Simulation summary

## YSc3In2N6 (P3m1)
HSE06 results
remark: without LO-TO splitting
highest zone-center phonon frequency: 655 cm-1

## β-CoAl, +1.2% shear strain between [110] and [001]
MEAM (force field) results
remark: without LO-TO splitting
highest zone-center phonon frequency: 312 cm-1

## ordered In0.5Al0.5Ge (P4/mmm)
LDA results
remark: without LO-TO splitting
highest zone-center phonon frequency: 201 cm-1

## As2S3 (Pmn2_1)
PET-MAD-S 1.6+D3(BJ) (machine-learned potential) results
remark: without LO-TO splitting
highest zone-center phonon frequency: 382 cm-1

## CaPdO3 (C2/m)
r2SCAN+D3(BJ)-ATM results
remark: without LO-TO splitting
highest zone-center phonon frequency: 645 cm-1

## ScTi5W2Zn4 (I4/mmm)
PET-OMat-S (machine-learned potential) results
remark: without LO-TO splitting
highest zone-center phonon frequency: 273 cm-1

## YGaAl2N4 (Pmm2), +3.6% uniaxial strain along [010]
optPBE-vdW results
remark: without LO-TO splitting
highest zone-center phonon frequency: 685 cm-1

## In2Al5As5P2 (R3m)
PET-MAD-S 1.6 (machine-learned potential) results
remark: without LO-TO splitting
highest zone-center phonon frequency: 398 cm-1

## Cd2Sb2O7 (C2/m)
SevenNet-0 (machine-learned potential) results
remark: without LO-TO splitting
highest zone-center phonon frequency: 786 cm-1

## Cs2SnCl4Br2 (I4/mmm)
HSE06 results
remark: without LO-TO splitting
highest zone-center phonon frequency: 293 cm-1

## MnRu4Ga3 (R-3m), on the lattice of MnCo4Ga3
r²SCAN results
remark: without LO-TO splitting
highest zone-center phonon frequency: 317 cm-1

## Ru2Si (Fm-3m), at 8 GPa
PBEsol results
remark: without LO-TO splitting
highest zone-center phonon frequency: 427 cm-1